Computed values

formula  space group  system  functional  remark  formation energy per atom [eV per atom]
Au1 Co3 Ni4  Cm  -  PET-OMat-S (machine-learned potential)  -  0.11
Fe5 Ge7  I4mm  -  PBEsol  -  -0.14
Ag1 Br4 Cu1 Zn1  P1  50% unlike-species pairs, P1 ordering  OFR2  doubtful: it includes the strain energy of another functional's geometry  -0.69
Ag1 Mo1  R-3m  -  N12  -  0.51